First-principles data

r²SCAN with spin-orbit coupling run on Bi2S2Se (R3m, No. 160) finished: VB-edge spin splitting Δv from r2SCAN = 46 meV, coefficient of the k-linear term in the valence-band-edge spin splitting calculated with r2SCAN = 0.96 eV Å, relative weight of the Rashba component in the r2SCAN valence-band-edge spin texture = 100 %, uniaxial share of the spin texture around the valence band maximum, calculated with r2SCAN = 50 %, overall uniaxial spin fraction at the valence band maximum in r²SCAN = 50 %
r²SCAN with spin-orbit coupling run on CdGa4Sb4Se (Imm2, No. 44) finished: VB-edge spin splitting Δv from r2SCAN = 36 meV, coefficient of the k-linear term in the valence-band-edge spin splitting calculated with r2SCAN = 3.54 eV Å, relative weight of the Rashba component in the r2SCAN valence-band-edge spin texture = 73 %, uniaxial share of the spin texture around the valence band maximum, calculated with r2SCAN = 94 %, overall uniaxial spin fraction at the valence band maximum in r²SCAN = 85 %
r²SCAN with spin-orbit coupling run on Cd2O3Zn (Imm2, No. 44) finished: VB-edge spin splitting Δv from r2SCAN = 0.000 meV, coefficient of the k-linear term in the valence-band-edge spin splitting calculated with r2SCAN = 0.28 eV Å, relative weight of the Rashba component in the r2SCAN valence-band-edge spin texture = 26 %, uniaxial share of the spin texture around the valence band maximum, calculated with r2SCAN = 94 %, overall uniaxial spin fraction at the valence band maximum in r²SCAN = 78 %
r²SCAN with spin-orbit coupling run on rhombohedral LaN3W finished: VB-edge spin splitting Δv from r2SCAN = 0.000 meV, coefficient of the k-linear term in the valence-band-edge spin splitting calculated with r2SCAN = 0.05 eV Å, relative weight of the Rashba component in the r2SCAN valence-band-edge spin texture = 0.00 %, r²SCAN spin-splitting energy ΔE at the CBM = 236 meV, ΔE_valley (VBM, r2SCAN) = 0.000 meV
r²SCAN with spin-orbit coupling run on Ba2GaTe5Y (Cmc2_1, No. 36) finished: VB-edge spin splitting Δv from r2SCAN = 3 meV, coefficient of the k-linear term in the valence-band-edge spin splitting calculated with r2SCAN = 0.17 eV Å, relative weight of the Rashba component in the r2SCAN valence-band-edge spin texture = 100 %, uniaxial share of the spin texture around the valence band maximum, calculated with r2SCAN = 54 %, overall uniaxial spin fraction at the valence band maximum in r²SCAN = 54 %